Simulation summary

| Crystal | Space group | System | Method | Result |
|---|---|---|---|---|
| Na3DyCl6 | P21/c | Cl vacancy, site 4e at 0.25 0.69 0.42 | r2SCAN+rVV10 with HSE06 band edges | ZPL position for hole capture by a center of charge 0 5.19 eV; Franck-Condon shift d_FC for capture of a hole by a center of charge 0 1.41 eV; average vibrational quantum for hole capture by a center of charge 0 21 meV; Huang–Rhys factor (lower bound) for hole capture in the 0 charge state 67.4; classical hole capture barrier from the configuration coordinate diagram (initial charge 0) 2.55 eV; peak emission energy E_em for hole capture at charge 0 (if radiative) 3.79 eV |
| Ga2O3 | Pbcn | Al on Ga's site | r2SCAN with HSE06 band edges | zero-phonon energy for electron capture at a centre of charge +1 3.29 eV; reorganisation energy λ for electron capture by a centre of charge +1 1.44 eV; average phonon energy for electron capture in charge state +1 61 meV; lower limit on the Huang–Rhys factor for electron capture by a center of charge +1 23.8; classical energy barrier to non-radiative electron capture by the defect in charge state +1 0.59 eV; free-to-bound emission peak (radiative electron capture, initial q = +1) 1.84 eV |
| Au2O3 | Fdd2 | Fe on Au's site | r2SCAN with HSE06 band edges | zero-phonon energy for electron capture at a centre of charge +1 1.49 eV; reorganisation energy λ for electron capture by a centre of charge +1 0.42 eV; average phonon energy for electron capture in charge state +1 52 meV; lower limit on the Huang–Rhys factor for electron capture by a center of charge +1 8.1; classical energy barrier to non-radiative electron capture by the defect in charge state +1 0.68 eV; free-to-bound emission peak (radiative electron capture, initial q = +1) 1.07 eV |
| BaS3 | P-421m | N on S's site, site 4e at 0.18 0.68 0.48 | r2SCAN+rVV10 with HSE06 band edges | ZPL position for hole capture by a center of charge -1 1.74 eV; Franck-Condon shift d_FC for capture of a hole by a center of charge -1 0.51 eV; average vibrational quantum for hole capture by a center of charge -1 43 meV; Huang–Rhys factor (lower bound) for hole capture in the -1 charge state 11.9; classical hole capture barrier from the configuration coordinate diagram (initial charge -1) 0.72 eV; peak emission energy E_em for hole capture at charge -1 (if radiative) 1.22 eV |